Computed values

Compound & Symmetry & Method & net spin moment [Bohr magnetons per atom] \\
\hline
LiMnSiO4 & P212121 & r2SCAN & 0.00 \\
SrLaCuMnO6 & Cm & r2SCAN & 0.00 \\
Ga4As3P & P-43m & r2SCAN & 0.00 \\
cubic CsGeBr3 & - & r2SCAN & 0.00 \\
RbK2Bi & Fm-3m & r²SCAN+rVV10 & 0.00 \\
LiEuN & P42/mmc & r2SCAN & 2.33 \\